Computed values

Task: estimate the DFT-HSE06 result for the (11-20) surface plane of BeCd₂ZnS₄ (space group R3m) (9.6 Å film).
Answer: calculated smallest direct gap 3.010 eV

Q: What does HISS give for PdF4 (space group Cmce) (remark: doubtful)?
A: The calculated smallest direct gap is 1.850 eV.

Q: What does SCAN give for InGeTe3 (space group R-3)?
A: The calculated smallest direct gap is 0.876 eV.

Q: What does MS-PBEl give for the (001) surface of Mg2C3 (space group Pnnm) (3.7 Å film)?
A: The calculated smallest direct gap is 1.803 eV.